crystal	symmetry	case	theory	remark	result	measured
Sn₂GeSi	R3m, rhombohedral	-	LDA	-	lattice constant a 4.211 Å; lattice constant c 21.09 Å; density 5.200 g/cm³; mean distance to the nearest neighbour 2.555 Å; shortest distance between two atoms other than H 2.522 Å	-
MgZnSi₂O₆	R3, rhombohedral	neutral zinc-on-magnesium antisite, 40-atom supercell, referenced to the pure elements	PBE+D4	doubtful: it includes the strain energy of another functional's geometry	defect formation energy 2.68 eV	-
indium gallium sulfide In₂GaS₄	P3m1, trigonal	neutral vacant indium site (4-fold site), 28-atom supercell, referenced to the pure elements	r2SCAN+D3(BJ)	-	defect formation energy -1.23 eV	-
ThCr2Si2	I4/mmm	neutral Cr interstitial, 25-atom cell	PBEsol	-	largest shift of a host atom 1.052 Å	-
WMoS₂Se₂	Pm, monoclinic	substitutional arsenic on the selenium site (site 1 of 4), substitution level 1/8	PBE+D3(BJ)	-	lattice constant a 5.580 Å; lattice constant b 3.223 Å; lattice constant c 12.35 Å; mean distance from the doped site to its 3 nearest neighbours 2.521 Å; change in volume per atom -1.348 %	-
hexagonal GaP (101̄0)	-	slab thickness = 13.3 Å	PBE0@PBE	-	ionization potential 5.98 eV	GaP (F-43m): ionisation energy 5.86 eV
tantalum germanide TaGe₂	P6₂22, hexagonal	(0001) surface, slab thickness = 11.2 Å	PBE	doubtful: it includes the strain energy of another functional's geometry	surface energy 1.69 J/m²	-
SnSiC2	P3m1	Pb substituting for Sn (site 2 of 3), 1 in 12	PBEsol	-	calculated widest gap near the Fermi level 0.815 eV; calculated gap between filled and empty levels 0.815 eV	-
Na2MnCl4	Pbam	neutral Cl vacancy (5-fold site), 28-atom cell	PBEsol	-	net spin moment of the cell 19 μB; largest spin moment on one atom 4.171 μB	-
cesium lithium chloride CsLi₂Cl₃	Cmcm, orthorhombic	substitutional manganese on the lithium site, substitution level 1/8	revPBE	-	net spin moment of the cell 4 μB; largest spin moment on one atom 3.917 μB	-
Sn₃GeO₈	Cmmm, orthorhombic	neutral vacant oxygen site (site 3 of 3), 24-atom supercell, referenced to the pure elements	PBE+D3(BJ)	doubtful: it includes the strain energy of another functional's geometry	defect formation energy 3.76 eV	-
aluminum gallium arsenide AlGa₂As₃	I4̄m2, tetragonal	neutral gallium-on-aluminum antisite, 54-atom supercell, referenced to the pure elements	r2SCAN	doubtful: it includes the strain energy of another functional's geometry	defect formation energy 0.36 eV	-
sinoite (Si₂N₂O)	-	(110) surface, slab thickness = 18.9 Å	SCAN	-	ionization potential 6.95 eV	-
cassiterite (SnO₂)	-	neutral vacant oxygen site, supercell of 24 atoms	PBE	-	mean outward shift of the defect site's first shell of neighbours -0.043 Å; largest shift of a host atom 0.076 Å	-
manganese copper carbide Mn₃CuC	R3̄m, rhombohedral	-	PET-OMat-S (machine-learned potential)	-	volume 11.4 Å³ per atom	-
1T-SnSe₂	P3̄m1, trigonal	-	LDA	-	calculated gap between filled and empty levels 0.162 eV	-
hafnium zirconium carbide Hf₆ZrC₇	R3̄m, rhombohedral	substitutional scandium on the hafnium site (site 2 of 3), dopant: Sc, 5.56%	AM05	-	density of states within about 0.4 eV of the Fermi level 0.162 states/eV per atom	-
B2 AlCo	-	-	PBEsol	-	volume 11.3 Å³ per atom	-
HgZn5Te6	Cm	(010) surface, 19.5 Å film	r2SCAN	-	electron affinity 3.74 eV	-
platinum aluminum phosphide Pt₅AlP	P4/mmm, tetragonal	neutral aluminum-on-phosphorus antisite, 28-atom supercell, referenced to the pure elements	PBEsol	-	defect formation energy -0.29 eV	-
SiO₂	C2, monoclinic	neutral copper interstitial, O-rich limit, 36-atom supercell	r2SCAN	-	defect formation energy 3.70 eV	-
Cd₂SeTe (112̄0)	P3m1, trigonal	slab thickness = 8.8 Å	PBEsol	-	ionization potential 5.54 eV	-
berndtite (SnS₂)	P3̄m1, trigonal	-	r2SCAN+D3(BJ)	-	calculated band gap 1.76 eV	band gap 2.22 eV (CdI2 type, single crystal, 300 K, indirect, allowed transitions, optical absorption)
indium selenide InSe	Pnnm, orthorhombic	substitutional lead on the indium site, substitution level 1/16	PBE	doubtful: it includes the strain energy of another functional's geometry	substitution energy 0.46 eV	-